DFT results

compound; system; theory; remark; result
beta-Si3N4; Au on the Si site (Au_Si), charge +1, spin 1, about C1 symmetry, nucleus: N with 2 Si at 1.74 to 1.75 Å and 1 Au at 2.04 Å, 2.98 Å from the atom with the most spin; r2SCAN on HSE06 geometries; in a test radical the isotropic part was over 25% off the all-electron value; "¹⁴N Fermi contact hyperfine constant 8.13 MHz; axial part b of the ¹⁴N hyperfine interaction (A∥ = a_iso + 2b) 4.28 MHz"
AlN (aluminum nitride); P on the Al site (P_Al), charge +1, spin 1/2, about Cs symmetry, nucleus: N with 1 P at 1.75 Å and 3 Al at 1.93 to 1.98 Å, 1.75 Å from the atom with the most spin, mean of 2 alike; DD-PBE0 on HSE06 geometries; this charge is never the stable one; "¹⁴N Fermi contact hyperfine constant 55.7 MHz; axial part b of the ¹⁴N hyperfine interaction (A∥ = a_iso + 2b) 4.49 MHz; ¹⁴N nuclear quadrupole coupling constant 2.25 MHz; N↑ − N↓ in the atom's Voronoi cell 0.110 electrons"
GaN (gallium nitride); Ti in an interstitial position (Ti_i), charge +1, spin 3/2, about C3v symmetry, nucleus: N with 4 Ga at 1.92 to 2.05 Å and 1 Ti at 2.18 Å, 2.18 Å from the atom with the most spin, mean of 3 alike; HSE; the ground state is unsure; "¹⁴N Fermi contact hyperfine constant 2.08 MHz; axial part b of the ¹⁴N hyperfine interaction (A∥ = a_iso + 2b) -0.91 MHz; ¹⁴N nuclear quadrupole coupling constant 0.24 MHz; asymmetry parameter η 0.48; N↑ − N↓ in the atom's Voronoi cell 0.130 electrons; l = 0 projected spin population in the atom's PAW sphere 0.003 electrons"